First-principles data

At the scalar-relativistic LDA level, an isolated system of one neutral manganese atom and one neutral lead atom (lowest electronic state found, spin-unrestricted) (remark: unlike r2SCAN's) shows a number of spin-up minus spin-down electrons with the atoms 1.1 Å apart of 3.
At the scalar-relativistic r2SCAN level, an isolated system of one neutral potassium atom and one neutral tin atom (lowest electronic state found, spin-unrestricted) shows a number of spin-up minus spin-down electrons with the atoms 2 Å apart of 1, a number of spin-up minus spin-down electrons with the atoms 2.2 Å apart of 3, a number of spin-up minus spin-down electrons with the atoms 2.4 Å apart of 3, a number of spin-up minus spin-down electrons with the atoms 2.6 Å apart of 3 and a number of spin-up minus spin-down electrons with the atoms 2.8 Å apart of 3.
At the scalar-relativistic Hartree-Fock level, an isolated neutral Fe–Fe atom pair (lowest electronic state found, spin-unrestricted) (remark: unlike r2SCAN's) shows a number of spin-up minus spin-down electrons with the atoms 0.25 Å apart of 4, a number of spin-up minus spin-down electrons with the atoms 1.1 Å apart of 0.00, a number of spin-up minus spin-down electrons with the atoms 1.4 Å apart of 2, a number of spin-up minus spin-down electrons with the atoms 1.5 Å apart of 2, a number of spin-up minus spin-down electrons with the atoms 1.6 Å apart of 8 and a number of spin-up minus spin-down electrons with the atoms 1.8 Å apart of 8.
At the scalar-relativistic ωB97M-V level, an isolated system of one neutral copper atom and one neutral iodine atom (lowest electronic state found, spin-unrestricted) (remark: unlike r2SCAN's) shows a number of spin-up minus spin-down electrons with the atoms 0.3 Å apart of 2, a number of spin-up minus spin-down electrons with the atoms 0.4 Å apart of 2 and a number of spin-up minus spin-down electrons with the atoms 0.6 Å apart of 0.00.
According to scalar-relativistic r2SCAN, an isolated system of one neutral calcium atom and one neutral lanthanum atom (lowest electronic state found, spin-unrestricted) has a number of spin-up minus spin-down electrons with the atoms 0.8 Å apart of 1, a number of spin-up minus spin-down electrons with the atoms 0.9 Å apart of 1, a number of spin-up minus spin-down electrons with the atoms 1 Å apart of 3, a number of spin-up minus spin-down electrons with the atoms 1.1 Å apart of 3, a number of spin-up minus spin-down electrons with the atoms 1.2 Å apart of 5 and a number of spin-up minus spin-down electrons with the atoms 1.3 Å apart of 5.
At the scalar-relativistic r2SCAN level, an isolated pair of neutral Mg and S atoms (lowest electronic state found, spin-unrestricted) (remark: spin-contaminated, so the true ground state's may differ) shows a number of spin-up minus spin-down electrons with the atoms 0.125 Å apart of 0.00, a number of spin-up minus spin-down electrons with the atoms 0.15 Å apart of 0.00 and a number of spin-up minus spin-down electrons with the atoms 0.3 Å apart of 0.00.
At the scalar-relativistic LDA level, an isolated system of one neutral nitrogen atom and one neutral ruthenium atom (lowest electronic state found, spin-unrestricted) (remark: unlike r2SCAN's) shows a number of spin-up minus spin-down electrons with the atoms 0.15 Å apart of 1.
According to scalar-relativistic ωB97M-V, an isolated system of one neutral sodium atom and one neutral silicon atom (lowest electronic state found, spin-unrestricted) (remark: unlike r2SCAN's) has a number of spin-up minus spin-down electrons with the atoms 0.8 Å apart of 1, a number of spin-up minus spin-down electrons with the atoms 0.9 Å apart of 1, a number of spin-up minus spin-down electrons with the atoms 1 Å apart of 1, a number of spin-up minus spin-down electrons with the atoms 1.1 Å apart of 1, a number of spin-up minus spin-down electrons with the atoms 1.2 Å apart of 1 and a number of spin-up minus spin-down electrons with the atoms 1.3 Å apart of 1.